First-principles data

Q: What does r²SCAN+U give for triclinic V2O3 (#2)?
A: The vanadium phonon band centre is 284 cm^-1 and the oxygen phonon band centre is 451 cm^-1.

Q: What does DFT-r2SCAN give for cubic TiMnNiAl (#216)?
A: The titanium phonon band centre is 257 cm^-1, the manganese phonon band centre is 245 cm^-1, the nickel phonon band centre is 214 cm^-1 and the aluminum phonon band centre is 321 cm^-1.

Q: What does r²SCAN+rVV10 give for tetragonal Ca4GeSe5 (#79)?
A: The calcium phonon band centre is 178 cm^-1, the germanium phonon band centre is 101 cm^-1 and the selenium phonon band centre is 126 cm^-1.

Task: estimate the r²SCAN+rVV10 result for rhombohedral Cd4ZnTe5 (#160).
Answer: cadmium phonon band centre 97 cm^-1, zinc phonon band centre 121 cm^-1 and tellurium phonon band centre 109 cm^-1

Task: estimate the r²SCAN+rVV10 result for cubic In7AlP8 (#216).
Answer: indium phonon band centre 123 cm^-1, aluminum phonon band centre 288 cm^-1 and phosphorus phonon band centre 295 cm^-1

Q: What does DFT-r2SCAN give for monoclinic Ti5S8 (#12)?
A: The titanium phonon band centre is 204 cm^-1 and the sulfur phonon band centre is 266 cm^-1.

Q: What does DFT-r2SCAN give for Al5P3S3 (Pmm2)?
A: The aluminum phonon band centre is 317 cm^-1, the phosphorus phonon band centre is 312 cm^-1 and the sulfur phonon band centre is 250 cm^-1.

Task: estimate the r²SCAN+rVV10 result for orthorhombic LaScSe3 (#62).
Answer: ⟨ω_ph⟩ 143 cm^-1, θ_D (from mean phonon frequency) 274 K, widest phononic band gap 12 cm^-1, zero-point energy 26.6 meV/atom and specific heat c_v at 298 K 0.283 kJ/(kg K)

Task: estimate the r²SCAN+rVV10 result for monoclinic Cu2As2Se5 (#12).
Answer: copper phonon band centre 135 cm^-1, arsenic phonon band centre 156 cm^-1 and selenium phonon band centre 130 cm^-1

Task: estimate the DFT-r2SCAN result for rhombohedral Sr2AgRuO6 (#146).
Answer: silver phonon band centre 143 cm^-1, strontium phonon band centre 121 cm^-1, ruthenium phonon band centre 228 cm^-1 and oxygen phonon band centre 349 cm^-1

Q: What does r²SCAN+rVV10 give for CsBrF (I4/mmm)?
A: The cesium phonon band centre is 64 cm^-1, the bromine phonon band centre is 111 cm^-1 and the fluorine phonon band centre is 171 cm^-1.

Q: What does DFT-r2SCAN give for Pd2Sn (Pnma)?
A: The palladium phonon band centre is 115 cm^-1 and the tin phonon band centre is 133 cm^-1.